Calculated properties

crystal & space group & case & theory & remark & result \\
\hline
monoclinic CsBeBrCl$_{2}$ & No. 9 & uniaxially strained by +2.4% along [100] & PET-OMat-S (machine-learned potential) & - & energy relative to the unstrained structure 0.869 meV atom⁻¹; stress along the uniaxial loading direction (positive for tension) 0.325 GPa \\
ZnSe & - & +1% equibiaxial strain in (110) & r2SCAN & - & energy relative to the unstrained structure 1.627 meV atom⁻¹; mean in-plane stress σ$_{∥}$ (positive = tensile) 1.215 GPa \\
triclinic Bi$_{4}$O$_{7}$ & No. 2 & -2% equibiaxial strain in (001) & PBEsol & - & energy relative to the unstrained structure 6.146 meV atom⁻¹; mean in-plane stress σ$_{∥}$ (positive = tensile) -3.325 GPa \\
tetragonal BaMn$_{2}$Sn$_{2}$ & No. 139 & +0.75% shear deformation between [100] and [001] & PBEsol & doubtful: a reported test of magnetic order or of stability may not show what is said of it & energy relative to the unstrained structure -0.342 meV atom⁻¹; tangential stress -0.321 GPa \\
post-perovskite MgGeO$_{3}$ & No. 63 & biaxially strained by +1% in the (100) plane, cell otherwise fixed & PBEsol & - & energy relative to the unstrained structure 2.517 meV atom⁻¹; mean in-plane stress σ$_{∥}$ (positive = tensile) 4.280 GPa \\
tetragonal Y$_{3}$Ru$_{2}$Au & No. 123 & uniaxially strained by +3% along [100] & r2SCAN-L & doubtful & energy relative to the unstrained structure 7.072 meV atom⁻¹ \\
tetragonal InGa$_{2}$N$_{3}$ & No. 119 & uniaxially strained by -1.5% along [001] & r2SCAN & - & energy relative to the unstrained structure 1.250 meV atom⁻¹; stress along the uniaxial loading direction (positive for tension) -1.947 GPa \\
trigonal Ga$_{2}$AsSb & No. 156 & uniaxially strained by -1.2% along [11-20] & r2SCAN & - & energy relative to the unstrained structure 1.019 meV atom⁻¹; stress along the uniaxial loading direction (positive for tension) -1.084 GPa \\
monoclinic Pb$_{4}$Se$_{2}$STe & No. 8 & [001] axis strained by +2%, remaining dimensions unchanged & PET-MAD-S 1.6 (machine-learned potential) & - & energy relative to the unstrained structure 2.666 meV atom⁻¹; stress along the uniaxial loading direction (positive for tension) 1.185 GPa \\
tetragonal Ti$_{4}$Ni$_{4}$In$_{2}$BiSb & No. 82 & -1.5% equibiaxial strain in (001) & LDA & - & energy relative to the unstrained structure 6.559 meV atom⁻¹; mean in-plane stress σ$_{∥}$ (positive = tensile) -4.244 GPa \\
β-cristobalite SiO2 & I-42d & +1.5% shear strain between [110] and [001] & PET-OMat-S+D3(BJ) (machine-learned potential) & - & energy relative to the unstrained structure 0.407 meV atom⁻¹; tangential stress 0.545 GPa \\
LiC2HO2 & P-1 & +3% uniaxial strain along [100] & PET-MAD-S 1.6 (machine-learned potential) & - & energy relative to the unstrained structure 1.036 meV atom⁻¹; stress along the uniaxial loading direction (positive for tension) 1.104 GPa \\